the gas-phase dissociative ionization e⁻ + ZnCl(hmds) → Zn(hmds)⁺ + Cl + 2 e⁻ (hmds: bis(trimethylsilyl)amido) was studied in B2GP-PLYP-D3(BJ)//ωB97X-D3(BJ) (remark: not checked against measurements), where its thermochemical threshold energy at 0 K equals 11.91 eV.
the gas-phase dissociative ionization e⁻ + SnCl3(OSiMe3) → SnCl2(OSiMe3) + Cl⁺ + 2 e⁻ was studied in PBE0-D3(BJ)//ωB97X-D3(BJ) (remark: not checked against measurements), where its thermochemical threshold energy at 0 K equals 16.53 eV.
the gas-phase DEA reaction C2H4 + e⁻ → C2H3 + H⁻ (parent molecule: ethylene) was studied in ωB97M-V//ωB97X-D3(BJ) (remark: not checked against measurements), where its thermochemical threshold energy at 0 K equals 3.94 eV.
Hf(OH)2⁻ formation through loss of neutral OH in DEA to gaseous Hf(OH)3 was studied in CCSD(T)//ωB97X-D3(BJ) (remark: not checked against measurements), where its thermochemical threshold energy at 0 K equals 5.19 eV.
the gas-phase dissociative ionization e⁻ + SeOBr2 → SeBr2 + O⁺ + 2 e⁻ was studied in CCSD(T)//ωB97X-D3(BJ) (remark: not checked against measurements), where its thermochemical threshold energy at 0 K equals 17.04 eV.
Within ωB97M-V//ωB97X-D3(BJ), the gas-phase DI channel e⁻ + (CF3)2C=CH2 → 2e⁻ + CF3C(CF2)CH2 + F⁺ (parent molecule: hexafluoroisobutene) is found to have a thermochemical threshold energy at 0 K of 22.30 eV.
Within B2GP-PLYP-D3(BJ)//ωB97X-D3(BJ), the gas-phase DI channel e⁻ + WOI2 → 2e⁻ + WI2⁺ + O (remark: not checked against measurements) is found to have a thermochemical threshold energy at 0 K of 15.44 eV.
the gas-phase dissociative ionization e⁻ + GeCl2(PMe3) → GeCl2⁺ + PMe3 + 2 e⁻ was studied in ωB97M-V//ωB97X-D3(BJ) (remark: not checked against measurements), where its thermochemical threshold energy at 0 K equals 11.20 eV.
the gas-phase dissociative electron attachment e⁻ + i-C3F7OCH3 → (CF3)2CFOCH2 + H⁻ (parent molecule: heptafluoroisopropyl methyl ether) was studied in B2GP-PLYP-D3(BJ)//ωB97X-D3(BJ) (remark: not checked against measurements), where its thermochemical threshold energy at 0 K equals 3.65 eV.
Within CCSD(T)//ωB97X-D3(BJ), the gas-phase dissociative electron attachment e⁻ + InMe(NMe3) → InMe⁻ + NMe3 (remark: not checked against measurements) is found to have a thermochemical threshold energy at 0 K of 0.35 eV.
Within B2GP-PLYP-D3(BJ)//ωB97X-D3(BJ), the gas-phase dissociative ionization e⁻ + Rh(EtCp)(C2H4) → Rh(EtCp) + C2H4⁺ + 2 e⁻ (remark: not checked against measurements) is found to have a thermochemical threshold energy at 0 K of 12.55 eV.
Within PBE0-D3(BJ)//ωB97X-D3(BJ), the gas-phase dissociative electron attachment e⁻ + VO(OiPr) → V(OiPr) + O⁻ (remark: not checked against measurements) is found to have a thermochemical threshold energy at 0 K of 4.82 eV.